Simulation summary

Crystal & Symmetry & Theory & Remark & Electron effective mass [m_e] \\
\hline
Rb2CuAuCl6 & I4/mmm & r2SCAN+D3(BJ) & doubtful: the gap is so narrow that the bands may be inverted & 0.17 \\